Calculated properties

Q: What does r²SCAN give for ordered Ca₂NCl₀.₅I₀.₅ (R-3m)?
A: The reciprocal of the direction-averaged inverse hole effective mass is 0.787 m0.

Q: What does r²SCAN+rVV10 give for MnGeCl4 (C2/m) (remark: doubtful)?
A: The reciprocal of the direction-averaged inverse hole effective mass is 1.470 m0.

Task: estimate the TASK result for CuAuB2S4 (P1).
Answer: reciprocal of the direction-averaged inverse hole effective mass 1.072 m0

Task: estimate the rVV10 result for a sheet of InS₆Sb₃ (Cmc2₁) (2 layers) (remark: doubtful: two programs disagree under rVV10).
Answer: reciprocal of the direction-averaged inverse hole effective mass 2.167 m0

Task: estimate the TASK result for LiLuSTe (P3m1).
Answer: reciprocal of the direction-averaged inverse hole effective mass 0.411 m0

Task: estimate the AM05 result for ordered SrMg₁.₅Cd₀.₅SbBi (Cm).
Answer: reciprocal of the direction-averaged inverse hole effective mass 0.130 m0

Q: What does LDA give for HgNaSe (C2/m)?
A: The reciprocal of the direction-averaged inverse hole effective mass is 0.569 m0.

Task: estimate the r²SCAN result for Sr2GeO4 (Fddd) (remark: doubtful).
Answer: reciprocal of the direction-averaged inverse hole effective mass 1.872 m0

Q: What does r²SCAN give for PbSnSTe (Cm)?
A: The reciprocal of the direction-averaged inverse hole effective mass is 0.204 m0.

Q: What does SG4 give for BeMg₆S₈Zn (Amm2) (remark: doubtful)?
A: The reciprocal of the direction-averaged inverse hole effective mass is 0.615 m0.

Task: estimate the GLLB-SC result for Ba₄H₄SeTe (Cmmm) (remark: doubtful).
Answer: reciprocal of the direction-averaged inverse hole effective mass 1.777 m0

Q: What does rev-vdW-DF2 give for a sheet of Mo₂Se₃Te₃W (Cm) (2 layers) (remark: doubtful)?
A: The reciprocal of the direction-averaged inverse hole effective mass is 0.634 m0.

Q: What does TM give for GeK₂MgSe₄ (I-42m) (remark: doubtful)?
A: The reciprocal of the direction-averaged inverse hole effective mass is 1.280 m0.

Q: What does v2-sregTM give for CCuKSi (P4mm)?
A: The reciprocal of the direction-averaged inverse hole effective mass is 0.852 m0.

Q: What does GGA-PBEsol give for SnAs4S7 (Cm)?
A: The reciprocal of the direction-averaged inverse hole effective mass is 0.558 m0.

Task: estimate the LDA result for a sheet of BrCaO (C2/m) (2 layers).
Answer: reciprocal of the direction-averaged inverse hole effective mass 0.844 m0

Task: estimate the r²SCAN+rVV10+SOC result for LaS₄Tl₅ (C2/m).
Answer: reciprocal of the direction-averaged inverse hole effective mass 0.458 m0

Task: estimate the LDA result for AsBaO₈PTi (P3).
Answer: reciprocal of the direction-averaged inverse hole effective mass 2.732 m0 and alloy formation enthalpy from the P-3 parent compounds BaTiAs₂O₈ and BaTiP₂O₈ 4.415 meV per atom

Q: What does r²SCAN+D3(BJ) give for GeSbSe (C2/m) (remark: doubtful: the gap is so narrow that the bands may be inverted)?
A: The reciprocal of the direction-averaged inverse hole effective mass is 0.236 m0.

Task: estimate the r²SCAN result for ordered Ge₀.₅Sn₀.₅Se₀.₁₂₅S₀.₁₂₅Te₀.₇₅ (I4mm).
Answer: reciprocal of the direction-averaged inverse hole effective mass 0.098 m0

Task: estimate the r²SCAN result for Mg2Pb3Se3TeS (Imm2).
Answer: reciprocal of the direction-averaged inverse hole effective mass 0.182 m0 and median energy of optical transitions 3.377 eV

Task: estimate the GGA-PBEsol result for double half-Heusler InNi₂SbTi₂ (remark: doubtful).
Answer: reciprocal of the direction-averaged inverse hole effective mass 0.949 m0

Task: estimate the LDA result for ordered K₂LiAl₀.₅Ga₀.₅P₂ (I222) (remark: doubtful).
Answer: reciprocal of the direction-averaged inverse hole effective mass 0.957 m0

Q: What does vdW-DF-cx give for Cl₂MnO₂Sn₂ (C2/m) (remark: not the ground state)?
A: The reciprocal of the direction-averaged inverse hole effective mass is 1.692 m0 and the max. atomic spin moment ms is 4.526 μB.

Q: What does SG4 give for Ba₂O₃SSr₂ (I4/mmm) (remark: doubtful)?
A: The reciprocal of the direction-averaged inverse hole effective mass is 0.968 m0.

Q: What does r²SCAN give for O₃SnZn (C2) (remark: doubtful)?
A: The reciprocal of the direction-averaged inverse hole effective mass is 1.486 m0.

Q: What does LDA give for MgCd4S5 (R3m)?
A: The reciprocal of the direction-averaged inverse hole effective mass is 0.356 m0.

Task: estimate the BLYP result for Ba2Sn3PbTe6 (Cm).
Answer: reciprocal of the direction-averaged inverse hole effective mass 0.232 m0

Q: What does r²SCAN+D3(BJ) give for BrLuO (R-3m)?
A: The reciprocal of the direction-averaged inverse hole effective mass is 1.698 m0.

Q: What does TASK give for BeZnCuGaS4 (I-4)?
A: The reciprocal of the direction-averaged inverse hole effective mass is 0.702 m0.

Task: estimate the r²SCAN result for PbSn2S2Se (Cmc21).
Answer: reciprocal of the direction-averaged inverse hole effective mass 0.387 m0

Q: What does HLE16 give for CoO₆Sb₂ (P-31m) (remark: not the ground state; doubtful)?
A: The reciprocal of the direction-averaged inverse hole effective mass is 6.219 m0.